Computed values

DFT-r2SCAN run on orthorhombic PbEuZr2O6 (Imm2) finished: net spin moment = 0.70 μ_B/atom
DFT-HSE06 run on YCuS2 (Pnma) finished: calculated smallest direct gap = 2.75 eV